A defect pair of a vacant O site and Si incorporated on the Zr sublattice in monoclinic ZrO2 (charge +1, spin 1/2, on the O site with 3 Zr at a mean 2.09 Å, about C1 symmetry, nucleus: Zr with 6 O at 2.04 to 2.35 Å, 3.82 Å from the atom with the most spin) was studied in r²SCAN on HSE06 geometries (remark: not checked against measurements; this charge is never the stable one), where its ⁹¹Zr nuclear quadrupole coupling constant (NQCC) equals -59.8 MHz.